First-principles data

| Formula | Symmetry | System | Theory | Result |
|---|---|---|---|---|
| Ag3AuCa | I4mm | - | MACE-MPA-0 (machine-learned potential) | V/N 22.4 Å³ per atom |
| Ni5CuAl4 | P4/mmm | - | MACE-MPA-0 (machine-learned potential) | B0 166 GPa |
| Al4Ni2CoMn | P4/mmm | - | MACE-MPA-0 (machine-learned potential) | polycrystalline shear modulus in the Voigt-Reuss-Hill approximation 80.32 GPa; E_VRH 204.4 GPa; single-crystal elastic constant C11 284.8 GPa; single-crystal elastic constant C12 59.50 GPa; single-crystal elastic constant C13 115.7 GPa; single-crystal elastic constant C33 199.1 GPa |
| PtMoTi2 | P4/mmm | - | MACE-MPA-0 (machine-learned potential) | V/N 15.8 Å³ per atom |
| MoFe2 | P6_3/mmc | (11-20) plane strained biaxially by +1.5% | MACE-MPA-0 (machine-learned potential) | V/N 12.4 Å³ per atom |
| Al6NiTi | C2/m | pressure: 2.5 GPa | DFT-PBEsol | electronic density of states near the Fermi level (within about 0.2 eV) 0.420 states/eV per atom |
| Mn2Fe3Al | P4/mmm | - | PBEsol+DMFT | largest paramagnetic-state d-shell local moment at long times 1.917 Bohr magnetons; maximum equal-time d-shell moment 2.638 Bohr magnetons |
| Ru2LaSi | Cmcm | pressure: 8 GPa | DFT (r2SCAN) | V/N 18.1 Å³ per atom |